adsorbate-free Ru(0001) against model SiOCH (methylated a-SiO$_{2}$, 2.8 Si-bound CH$_{3}$ and 1.4 OH per square nanometre), initial uptake of bis(ethylcyclopentadienyl)ruthenium after the inhibitor diethyl disulfide (100 Pa; a layer with a one-molecule gap in each cell wherever it stays), p$_{precursor}$ = 10 Pa / transition-state theory on rev-vdW-DF2//r2SCAN+rVV10 (no better than guessing on published processes) (remark: this method missed its lab check on sticking probabilities; first steps on ideal surfaces, not a film's selectivity; one patch of a glass that a learned potential made; the slab may have a lower form; this approach missed its lab check on selectivity; uptake on Ru(0001) is rough; uptake on SiOCH may be too high) / log10 of the Ru(0001)/SiOCH uptake rate ratio at 250 °C 17.7 / log10 of the Ru(0001)/SiOCH uptake rate ratio at 350 °C 14.8